First-principles data

Formula; Symmetry; Case; Theory; Remark; Result
hydroxyl-terminated monoclinic HfO₂ (1̄11) (terminal OH: 2.3 nm⁻², bridging OH: 2.3 nm⁻², H₂O: 2.3 nm⁻²); -; "N atom (in C8H24N4Ta; bonded to 2 C and Ta; one of 3 alike) of the adsorbed product of the step O-H* + Ta(NMe2)5 → O-Ta(NMe2)4* + HNMe2, areal coverage of 0.76 per square nanometer"; r2SCAN on r2SCAN+rVV10 geometries; the product may have lower forms; "ground-state q_Bader(N) -1.23 e; q_Bader(N) with the core hole (hole charge included) -1.18 e; Bader electrons gained by the adsorbate upon core-hole creation (overestimates the charge transfer) 0.22; peak-to-peak variation of the initial-state nitrogen 1s shift among like atoms 0.31 eV"
wurtzite aluminium nitride; P6₃mc, No. 186; Si–Ge complex (Si_Al–Ge_Al), charge state 0; r2SCAN meta-GGA; -; "Bader atomic charge at a single N site (distance to defect centre: 1.6 Å) -2.38 e; Bader atomic charge at a single N site (distance to defect centre: 2.2 Å) -2.20 e; mean Bader charge on 2 N atoms at 2.3 Å from the defect centre -2.40 e; Bader atomic charge at a single Al site (distance to defect centre: 2.6 Å) 2.42 e; mean Bader charge on 2 N atoms at 3.2 Å from the defect centre -2.20 e; Bader atomic charge at a single N site (distance to defect centre: 3.3 Å) -2.39 e"